Simulation summary

* fluorinated α-Al2O3(0001) with 15.3×10¹⁴ F/cm², ligand transfer F* + AlCl2(CH3) → Cl* + AlFCl(CH3), which hands Cl to a top Al atom (originally bonded to 3 O and 3 F), 1.37 nm² supercell: r2SCAN+rVV10 (remark: a surface atom is also pulled from its site; the product has a lower form) length of the newly formed Cl-Al bond in the product 2.05 Å